Calculated properties

1. Ti<sub>5</sub>Co<sub>4</sub>Ir [P4/mmm]: r2SCAN+SOC magnetic anisotropy constant K -0.40 MJ/m³, anisotropy energy E<sub>ani</sub> -0.085 meV per magnetic atom
2. V<sub>2</sub>FeB<sub>2</sub> [P4/mbm]: r2SCAN+SOC Fe orbital moment for magnetization along the c axis 0.029 Bohr magnetons, orbital magnetic moment of iron with spins along the a axis 0.034 Bohr magnetons
3. Rb2TcCl6 [Fm-3m]: r2SCAN+SOC Tc orbital moment for magnetization along the c axis -0.019 Bohr magnetons, orbital magnetic moment of technetium with spins along the a axis -0.019 Bohr magnetons
4. W<sub>2</sub>FeRh<sub>9</sub> [P4/mmm]: r2SCAN+SOC orbital magnetic moment of iron with spins along the a axis 0.075 Bohr magnetons, orbital moment μ<sub>L</sub> of Fe for b-axis magnetisation 0.078 Bohr magnetons
5. SrAu<sub>2</sub>Ge<sub>2</sub> [I4/mmm]: r2SCAN main component V<sub>zz</sub> of the EFG tensor at Au -3.35 ×10²¹ V/m², (V<sub>xx</sub> − V<sub>yy</sub>)/V<sub>zz</sub> at the Au site 0.00
6. Mo<sub>2</sub>SeS<sub>3</sub> [P3m1], valence-band holes: HSE06+SOC maximum S²σ/τ at 600 K for abs(S) ≥ 100 μV/K 8.5 ×10¹⁰ W/(m K² s), maximum S²σ/τ at 900 K for abs(S) ≥ 100 μV/K 19 ×10¹⁰ W/(m K² s)
7. trigonal hafnium molybdate [P-31c], molybdenum-on-hafnium antisite (Mo<sub>Hf</sub>), 2b position, fractional coordinates 0, 0, 0: r2SCAN+rVV10 with HSE06 band edges 0–0 transition energy for hole capture starting from charge state +1 2.35 eV, E<sub>rel</sub> (h⁺ capture at q = +1) 0.56 eV, mean phonon energy E<sub>ph</sub> for capture of a hole by the +1 charge state 114 meV, emission peak energy for radiative hole capture in charge state +1 1.79 eV, PL band width W(300 K) for hole capture by the +1 state 0.60 eV
8. HgCd<sub>7</sub>Te<sub>8</sub> [F-43m], manganese-on-cadmium substitution (Mn<sub>Cd</sub>), Wyckoff position 24g (0.0, 0.25, 0.25), chemical potential limit giving the lowest defect formation energy: r2SCAN+rVV10 with HSE06 band edges formation energy (charge 0, Fermi level at VBM) 0.08 eV
9. ilmenite-type zinc tin trioxide, antimony-on-tin substitution (Sb<sub>Sn</sub>), in the growth regime where the defect forms most readily: r2SCAN with HSE06 band edges formation energy (charge 0, Fermi level at VBM) 0.29 eV
10. LaAuSe<sub>2</sub> [Pbcm]: r2SCAN+rVV10 main component V<sub>zz</sub> of the EFG tensor at Au 40.0 ×10²¹ V/m², (V<sub>xx</sub> − V<sub>yy</sub>)/V<sub>zz</sub> at the Au site 0.46
11. lanthanum oxyselenide [P-3m1], nitrogen-on-oxygen substitution (N<sub>O</sub>), in the growth regime where the defect forms most readily: r2SCAN with HSE06 band edges formation energy (charge 0, Fermi level at VBM) 1.32 eV
12. SnSe<sub>3</sub> [P2<sub>1</sub>/m], n-type conduction: HSE06+SOC Seebeck coefficient at room temperature and a carrier concentration of 1e+20 cm⁻³ 7 μV/K
13. Rh2O3(II)-type diiron trioxide: r2SCAN+SOC orbital magnetic moment of iron with spins along the a axis 0.017 Bohr magnetons, Fe orbital moment for magnetization along the c axis 0.018 Bohr magnetons
14. HfPt6Sn [P4/mmm]: r2SCAN main component V<sub>zz</sub> of the EFG tensor at Hf -0.50 ×10²¹ V/m², Hf NQCC (absolute value) 40.9 MHz, highest Hf NQR frequency 8.76 MHz
15. tetragonal Bi<sub>2</sub>O<sub>2</sub>Se(103)/orthorhombic Sr<sub>2</sub>Nb<sub>2</sub>O<sub>7</sub>(010) heterostructure: r2SCAN+rVV10 with HSE06 band edges (remark: this method missed its lab check) barrier height for electrons going from the substrate to the film -0.87 eV
16. junction between In<sub>0.25</sub>Al<sub>0.3125</sub>Ga<sub>0.4375</sub>P and InAlP (43.75% In) (substrate: GaAs(001)): HSE06+SOC barrier height for electrons going from the first layer to the second layer -0.011 eV
17. KB<sub>21</sub>H<sub>18</sub> [C2], n-type conduction: r2SCAN+SOC Seebeck coefficient at room temperature and a carrier concentration of 1e+21 cm⁻³ -90 μV/K
18. Sr<sub>5</sub>Bi<sub>2</sub>Te<sub>2</sub>S<sub>6</sub> [P-3m1], valence-band holes: HSE06+SOC largest ratio of power factor to scattering time at room temperature 1.6 ×10¹⁰ W/(m K² s), largest ratio of power factor to scattering time at 600 K 2.7 ×10¹⁰ W/(m K² s), largest ratio of power factor to scattering time at 900 K 3.9 ×10¹⁰ W/(m K² s)
19. IrCu<sub>2</sub>Zn<sub>8</sub> [Immm], 193Ir nuclear gamma resonance (NGR) spectrum: r2SCAN nuclear quadrupole splitting of Ir -1.20 mm/s, main component V<sub>zz</sub> of the EFG tensor at Ir -7.63 ×10²¹ V/m², (V<sub>xx</sub> − V<sub>yy</sub>)/V<sub>zz</sub> at the Ir site 0.32
20. FeNi<sub>2</sub>Au [Pmmm]: r2SCAN+SOC Fe orbital moment for magnetization along the c axis 0.058 Bohr magnetons, orbital moment μ<sub>L</sub> of Fe for b-axis magnetisation 0.048 Bohr magnetons, orbital moment μ<sub>L</sub> of Ni for b-axis magnetisation 0.053 Bohr magnetons
21. Ga<sub>4</sub>Sb<sub>3</sub>As [I-42m], antimony self-interstitial (Sb<sub>i</sub>): HSE06 (-/+) charge transition level above the VBM 0.54 eV, (-/+) charge transition level below the CBM 0.33 eV
22. Ca<sub>5</sub>Ge<sub>2</sub>As [I4/mcm]: r2SCAN E<sub>form</sub> -0.91 eV atom⁻¹
23. monoclinic gallium sesquioxide, selenium-on-oxygen substitution (Se<sub>O</sub>), Wyckoff position 4i (0.16, 0, 0.61), at the chemical potential limit that most favours the defect: r2SCAN with HSE06 band edges (remark: further charges may be stable) formation energy (charge +2, Fermi level at VBM) -1.16 eV, formation energy (charge +1, Fermi level at VBM) 0.58 eV
24. Ba<sub>3</sub>Sn<sub>2</sub> [P4<sub>3</sub>2<sub>1</sub>2], n-type conduction: r2SCAN+SOC (remark: The undoped crystal's own electrons and holes change the coefficient by 10 μV/K or more up to 10¹⁹ per cm³ at 600 K and up to 10²⁰ at 900 K, and the second set's often at heavier doping and lower temperature too. Those values hang on the gap, and on giving electrons and holes the same relaxation time. r2SCAN usually makes a gap too narrow. HSE06 gives these bands a gap of 0.71 eV) largest ratio of power factor to scattering time at room temperature 8.9 ×10¹⁰ W/(m K² s), largest ratio of power factor to scattering time at 600 K 13 ×10¹⁰ W/(m K² s), largest ratio of power factor to scattering time at 900 K 16 ×10¹⁰ W/(m K² s)
25. CoZnSn [Cmcm]: r2SCAN+SOC m<sub>L</sub>(Co) with the spin axis along [1 −0.69 0] 0.074 Bohr magnetons
26. BaMn<sub>2</sub>Se<sub>3</sub> [Cmcm]: r2SCAN Néel temperature 100 K, magnetic ordering temperature in the mean-field approximation 392 K, bandwidth of spin-wave excitations 56 meV, maximum magnon velocity 17 km s⁻¹, magnon velocity (minimum) 2.7 km s⁻¹
27. Mo<sub>2</sub>CuAl<sub>5</sub> [P4/mmm]: r2SCAN average Bader charge of Mo -2.43 e, average Bader charge of Al 1.11 e
28. CaAuGaAl [Cmc2<sub>1</sub>]: r2SCAN main component V<sub>zz</sub> of the EFG tensor at Au -6.93 ×10²¹ V/m², (V<sub>xx</sub> − V<sub>yy</sub>)/V<sub>zz</sub> at the Au site 0.89
29. orthorhombic FeSe<sub>2</sub>(010)/monoclinic ZnV<sub>2</sub>O<sub>6</sub>(001) heterostructure: r2SCAN+rVV10 with HSE06 band edges barrier height for holes going from the film to the substrate 2.42 eV, barrier height for electrons going from the substrate to the film 0.41 eV
30. CrSe3 [P21/m]: r2SCAN+SOC magnetic anisotropy constant K 0.14 MJ/m³, anisotropy energy E<sub>ani</sub> 0.077 meV per magnetic atom
31. Rb<sub>5</sub>Au<sub>2</sub>I [I4/mcm]: r2SCAN main component V<sub>zz</sub> of the EFG tensor at Au -13.5 ×10²¹ V/m², (V<sub>xx</sub> − V<sub>yy</sub>)/V<sub>zz</sub> at the Au site 0.21, Au NQCC (absolute value) 179 MHz, highest Au NQR frequency 90.2 MHz
32. V2Te2O7F2 [P-1], at 300 K: r2SCAN+U+rVV10 median free path ℓ of the phonons that carry heat 12 nm, median relaxation time τ of the heat carriers 4.4 ps